compound	space group	method	result
C16H12Cl2O2S	P-1	r²SCAN+rVV10	hole mass (at 20° from [1−10]) 13 m_e; hole mass (at 21° from [110]) 22 m_e; hole mass (at 7° from c) 46 m_e
CoGeTe3	R-3	r²SCAN+rVV10	hole mass (in the ab plane) 1.6 m_e; hole mass (along c) 0.32 m_e
Cu2HfTeSe2	C2/m	r²SCAN	hole mass (along b) 0.12 m_e; hole mass (at 5° from c) 0.59 m_e; hole mass (at 5° from the normal to the bc plane) 2.8 m_e
Li2CuPtO4	P2/m	r²SCAN	hole mass (at 3° from [101]) 1.9 m_e; hole mass (along b) 2.6 m_e; hole mass (at 7° from [10−1]) 18 m_e
Ba2Sm2Fe4O11	Cmmm	r²SCAN+U	hole mass (along c) 1.6 m_e; hole mass (along a) 1.7 m_e; hole mass (along b) 37 m_e
Pb2Pa2S7	Imm2	r²SCAN	hole mass (along c) 0.26 m_e; hole mass (along a) 0.47 m_e; hole mass (along b) 26 m_e
BaO2	P21/c	r²SCAN	hole mass (along b) 5.4 m_e; hole mass (at 6° from a) 8.4 m_e; hole mass (at 6° from the normal to the ab plane) 10 m_e
TlGeBrF2	P21/m	r²SCAN+rVV10	hole mass (at 11° from a) 0.48 m_e; hole mass (at 11° from the normal to the ab plane) 1.3 m_e; hole mass (along b) 1.7 m_e
TeSe2	P-3m1	r²SCAN+rVV10	hole mass (in the ab plane) 0.34 m_e; hole mass (along c) 0.33 m_e
CsRbGa3	I4/mmm	r²SCAN	hole mass (in the ab plane) 0.41 m_e; hole mass (along c) 8.8 m_e
MgScGaS4	Pnma	r²SCAN	hole mass (along a) 0.66 m_e; hole mass (along b) 1.4 m_e; hole mass (along c) 1.7 m_e
Gd(SH)S	P21/m	r²SCAN	hole mass (at 3° from a) 0.36 m_e; hole mass (along b) 1.1 m_e; hole mass (at 3° from the normal to the ab plane) 2.3 m_e
Pm2O3	C2/m	r²SCAN	hole mass (along b) 3.2 m_e; hole mass (at 17° from the normal to the bc plane) 4.5 m_e; hole mass (at 17° from c) 14 m_e
BaCo(PO4)2	C2/m	r²SCAN+U	hole mass (along b) 1.2 m_e; hole mass (at 2° from [10−1]) 2.6 m_e; hole mass (along [101]) 12 m_e
Na3DyBi2Se6	C2/m	r²SCAN+rVV10	hole mass (at 4° from a) 0.29 m_e; hole mass (along b) 0.81 m_e; hole mass (at 4° from the normal to the ab plane) 1.5 m_e
Li2AcPuO6	R-3	r²SCAN	hole mass (in the ab plane) 7.9 m_e; hole mass (along c) 9.3 m_e
C12H9BrN2O	P-1	r²SCAN+rVV10	hole mass (at 8° from [1−11]) 1.4 m_e; hole mass (at 21° from b) 5.1 m_e; hole mass (at 25° from the normal to the bc plane) 31 m_e
InV3O8	P1	r²SCAN+U	hole mass (at 18° from the normal to the ac plane) 1.9 m_e; hole mass (at 6° from a) 2.7 m_e; hole mass (normal to the ab plane) 36 m_e
Ta2FePdSn2	I-42d	r²SCAN	hole mass (in the ab plane) 1.3 m_e; hole mass (along c) 12 m_e
ErYO2(CN2)	P3m1	r²SCAN	hole mass (in the ab plane) 2.8 m_e; hole mass (along c) 3.6 m_e
ZnNi2O4	Cm	r²SCAN+U	hole mass (at 4° from the normal to the bc plane) 1.9 m_e; hole mass (along b) 3.8 m_e; hole mass (at 4° from c) 8.1 m_e
delafossite AgCrO2	R-3m	r²SCAN+U	hole mass (in the ab plane) 3.2 m_e; hole mass (along c) 13 m_e
Ni2Si(P2O7)2	C2/c	r²SCAN+U	hole mass (along b) 4.2 m_e; hole mass (along a) 10 m_e
KHf2(PO4)3	R-3c	r²SCAN	hole mass (in the ab plane) 1.8 m_e; hole mass (along c) 6.4 m_e